First-principles data

| formula | case | functional | remark | result |
|---|---|---|---|---|
| interstitial O in amorphous In-Ga-Zn oxide (In:Ga:Zn = 10:1:1) | at a site where it rests at charge 0 as a peroxide ion, with O bonded to In at 2.12 Å, Ga at 2.15 Å, and O bonded to In at 2.17 Å, In at 2.18 Å | DFT-HSE06 | a learned potential made the glass; not checked against measurements, and a related check on crystals missed; a single hole may be bound too weakly; one site in one model; includes a lasting rearrangement of the glass; a lower form of another sort isn't counted | transition level ε(−2/−1) measured down from the CBM 1.05 eV; transition level ε(−2/−1) measured from the VBM 0.96 eV |
| fluorine substituting for oxygen in amorphous InGaZnO₄ | O site, original bond lengths 1.82 Å (Ga), 2.01 Å (Zn), 2.11 Å (In) | DD-PBE0 | a learned potential made the glass; not checked against measurements; one site in one model; one of its charges may have a lower form; the ion has left its site, so it's more like an interstitial near a neutral vacancy; includes a lasting rearrangement of the glass | transition level ε(−1/+1) measured down from the CBM -0.01 eV |